trigonal Zr6FeSb2 (P31m, #157), zirconium-site hafnium (14-fold site), on 1 of 18 sublattice sites; DFT-PBEsol; substitution energy 0.03 eV
monoclinic PdSnSe4 (C2/m, #12); LAK; calculated widest gap near the Fermi level 0.259 eV; calculated gap between filled and empty levels 0.259 eV
VMo3, (010) film, about 9 Å thick ({110} on the underlying cubic axes), with Ta for the outermost V; vdW-DF3-opt2; work function 4.91 eV
tetragonal Ag5Cu2 (I4/mmm, #139), (1 1 0)-oriented surface, t_film = 10.0 Å; DFT-PBEsol; work function 4.41 eV
rhombohedral Cd2HgSe3 (R3, #146); r2SCAN+D3(BJ); calculated widest gap near the Fermi level 0.466 eV; calculated gap between filled and empty levels 0.466 eV
TiSiC2 (P-4m2), (100) surface, 7.9 Å film; DFT-PBEsol; surface energy 2.12 J/m2
tetragonal W4Rh5Zn (P4/mmm, #123); hybrid DFT (HSE06) (remark: doubtful: it includes the strain energy of another functional's geometry); energy of formation -0.29 eV/atom
Ca3ZnAl3Ge2 (P-62m), neutral Al-on-Ge antisite, 27-atom cell; optB86b-vdW; density of states within about 0.4 eV of the Fermi level 0.319 states/eV per atom